1. Mo (molybdenum), Nb_Mo: r2SCAN (remark: the same calculation in PBEsol missed its lab check) principal value of the isotropic elastic dipole tensor, P (positive = expansive) 3.5 eV
2. GaAs (gallium arsenide), V_As, ground-state structure at each charge state q: HSE06 diagonal component of the isotropic elastic dipole tensor, P_11 = P_22 = P_33 (charge state +3, E_F at VBM, positive for lattice expansion) 11.9 eV
3. CsCl-type ruthenium aluminide, Ru_Al: PBEsol (remark: not checked against measurements) principal value of the isotropic elastic dipole tensor, P (positive = expansive) 2.6 eV
4. MgO (space group Fm-3m), Y on Mg's site, in its lowest form at each charge: DD-r²SCAN (remark: not checked against measurements) diagonal component of the isotropic elastic dipole tensor, P_11 = P_22 = P_33 (charge state +1, E_F at VBM, positive for lattice expansion) 14.4 eV
5. W (space group Im-3m), Cu on W's site: RPBE (remark: the same calculation in PBEsol missed its lab check) principal value of the isotropic elastic dipole tensor, P (positive = expansive) -4.9 eV
6. Si (silicon), Zn_i, ground-state structure at each charge state q: r2SCAN diagonal component of the isotropic elastic dipole tensor, P_11 = P_22 = P_33 (charge state +2, E_F at VBM, positive for lattice expansion) 6.4 eV
7. zinc-blende GaP (space group F-43m), interstitial Si, in the lowest form on its migration path: r2SCAN (remark: a rival form or path lies close; not checked against measurements) diagonal component of the isotropic elastic dipole tensor, P_11 = P_22 = P_33 (charge state +2, E_F at VBM, positive for lattice expansion) 12.0 eV
8. 3C-silicon carbide (space group F-43m), O_C, ground-state structure at each charge state q: HSE06 (remark: not checked against measurements) diagonal component of the isotropic elastic dipole tensor, P_11 = P_22 = P_33 (charge state +2, E_F at VBM, positive for lattice expansion) -2.3 eV
9. B2 nickel monoaluminide, Rh_Ni: PBEsol (remark: not checked against measurements) principal value of the isotropic elastic dipole tensor, P (positive = expansive) 3.8 eV
10. Rh (space group Fm-3m), interstitial C, in the lowest form on its migration path: r2SCAN (remark: the same calculation in PBEsol missed its lab check) principal value of the isotropic elastic dipole tensor, P (positive = expansive) 14.3 eV
11. Nb (niobium), Au_Nb: RPBE (remark: the same calculation in PBEsol missed its lab check) principal value of the isotropic elastic dipole tensor, P (positive = expansive) -1.5 eV
12. Ge (germanium), Ar_i, in the lowest-energy configuration along its migration path: r2SCAN (remark: this method missed its lab check) principal value of the isotropic elastic dipole tensor, P, for q = 0 (positive = expansive) 13.6 eV
13. Cu (space group Fm-3m), interstitial He, in the lowest form on its migration path: RPBE (remark: the same calculation in PBEsol missed its lab check) principal value of the isotropic elastic dipole tensor, P (positive = expansive) 10.2 eV
14. zinc blende SiGe, Rh_Si, chemically ordered alloy, most stable configuration at every charge state: r2SCAN (remark: not checked against measurements) diagonal component of the isotropic elastic dipole tensor, P_11 = P_22 = P_33 (charge state +1, E_F at VBM, positive for lattice expansion) -0.4 eV
15. fluorite-type cobalt disilicide, Au_Co: PBEsol (remark: not checked against measurements) principal value of the isotropic elastic dipole tensor, P (positive = expansive) 14.2 eV
16. Al (aluminum), V_Al, in the lowest-energy configuration along its migration path: RPBE (remark: the same calculation in PBEsol missed its lab check) principal value of the isotropic elastic dipole tensor, P (positive = expansive) -2.2 eV